formula	symmetry	case	method	IP [eV]
(11-20) wurtzite beryllium telluride surface	-	-	r2SCAN	5.51
Ca3P2 (calcium phosphide)	R-3c, No. 167	(01-12) slab	r2SCAN	4.02